[r2SCAN with HSE06 band edges] gallium arsenide, Bi atom occupying a Ga lattice site (Bi_Ga), at the chemical potential limit most favorable to the defect (remark: further charges may be stable): formation energy (charge +2, Fermi level at VBM) = 0.85 eV, formation energy (charge +1, Fermi level at VBM) = 1.07 eV, formation energy (charge 0, Fermi level at VBM) = 1.81 eV
[r2SCAN with HSE06 band edges] rhombohedral Bi6O12Se (space group R-3), Bi vacancy defect (Vac_Bi), assuming phase equilibrium with the bulk decomposition products: formation energy (charge +2, Fermi level at VBM) = 0.87 eV, formation energy (charge +1, Fermi level at VBM) = 1.35 eV, formation energy (charge -3, Fermi level at VBM) = 6.41 eV
[r2SCAN with HSE06 band edges] CuZn2InSe4 (space group I-42m), Zn on Cu's site, in the growth that favours it most: formation energy (charge +1, Fermi level at VBM) = -0.69 eV, formation energy (charge 0, Fermi level at VBM) = 0.73 eV
[r2SCAN with HSE06 band edges] half-Heusler RuSbV, vanadium vacancy defect (Va_V), at the chemical potential limit most favorable to the defect: formation energy (charge +3, Fermi level at VBM) = 1.98 eV, formation energy (charge +2, Fermi level at VBM) = 1.65 eV, formation energy (charge +1, Fermi level at VBM) = 1.39 eV, formation energy (charge 0, Fermi level at VBM) = 2.13 eV, formation energy (charge -1, Fermi level at VBM) = 2.80 eV, formation energy (charge -2, Fermi level at VBM) = 3.39 eV